DFT results

Formula; Space group; Theory; Result
szaibelyite (Mg2B2O6H2); -; HSE06; "computed least direct gap 7.49 eV; computed band gap with spin-orbit coupling 7.49 eV"
C11H9NO2; P-1; r²SCAN+rVV10; "bulk over shear modulus 2.97; longitudinal sound speed 3.65 km/s; transverse sound speed 1.76 km/s; mean sound speed 1.98 km/s; Debye temperature 281 K; minimum lattice thermal conductivity 0.91 W/(m K)"